crystal  space group  method  result
Ac$_{3}$AgSiSe$_{7}$  P6$_{3}$, No. 173  r²SCAN+rVV10, without spin-orbit coupling, averaged at 300 K, over all directions  average hole effective mass 1.95 m_e
GaAsO4  P21/c  r²SCAN+rVV10, averaged at 300 K  average hole effective mass 1.48 m_e
Ag$_{2}$Al$_{6}$AsP$_{3}$S$_{4}$  Pm, No. 6  r²SCAN, without spin-orbit coupling, averaged at 300 K, over all directions  average hole effective mass 0.79 m_e
LiCu$_{2}$Mg$_{2}$Be$_{2}$Al$_{3}$S$_{10}$  P2$_{1}$, No. 4  r²SCAN, averaged at 300 K, over all directions  average hole effective mass 4.91 m_e
ScSbO$_{4}$  P2/c, No. 13  r²SCAN+rVV10, averaged at 300 K  average hole effective mass 2.95 m_e
LiGaGe2N4  I-4  a calculation of effective masses (r²SCAN on HSE06's structure, without spin-orbit coupling)  average hole effective mass 1.35 m_e; lowest hole effective mass in any crystal direction 1.21 m_e; hole effective mass in the heaviest direction 1.43 m_e; valence-band DOS effective mass 4.87 m_e; splitting between the top two valence bands at the VBM 0.00 eV; minimum splitting between the top two valence bands near the VBM 0.00 eV
YAgScGaO$_{5}$  P31m, No. 157  r²SCAN, averaged at 300 K, over all directions  average hole effective mass 3.39 m_e
dysprosium orthoaluminate perovskite  -  r²SCAN+rVV10, without spin-orbit coupling, averaged at 300 K, over all directions  average hole effective mass 2.34 m_e
CsGaSe$_{2}$-mC16  -  r²SCAN+rVV10, without spin-orbit coupling, averaged at 300 K, over all directions  average hole effective mass 1.89 m_e
Cs$_{2}$Ge$_{2}$Se$_{5}$  P$\bar{4}$3m, No. 215  r²SCAN+rVV10, without spin-orbit coupling, averaged at 300 K, over all directions  average hole effective mass 11.57 m_e
SrCaS$_{2}$  R$\bar{3}$m, No. 166  r²SCAN+rVV10, without spin-orbit coupling, averaged at 300 K, over all directions  average hole effective mass 0.91 m_e
stillwellite-type BaBAsO$_{5}$  -  a calculation of effective masses (r²SCAN on HSE06's structure, without spin-orbit coupling)  average hole effective mass 2.01 m_e; lowest hole effective mass in any crystal direction 0.70 m_e; hole effective mass in the heaviest direction 37.52 m_e; valence-band DOS effective mass 4.61 m_e; splitting between the top two valence bands at the VBM 0.58 eV; minimum splitting between the top two valence bands near the VBM 0.51 eV